First-principles data

formula & space group & theory & remark & net magnetic moment [μB per atom] \\
\hline
MoVF$_{6}$ & R$\bar{3}$, No. 148 & HSE06 & - & 0.62 \\
CrIn$_{2}$TeO$_{8}$ & Cmmm, No. 65 & r2SCAN & - & 0.17 \\
CoCr$_{4}$Zr & P4/mmm, No. 123 & r2SCAN & doubtful & 0.20 \\
Cr$_{7}$CaO$_{12}$ & Im$\bar{3}$, No. 204 & r2SCAN & - & 1.00 \\